First-principles data

According to BLYP, Ti<sub>2</sub>TaZrSi<sub>4</sub> [Pmmm, No. 47] ((100)-plane biaxial strain: -2.4%) has a density of states within about 0.2 eV of the Fermi level of 0.545 states/eV per atom.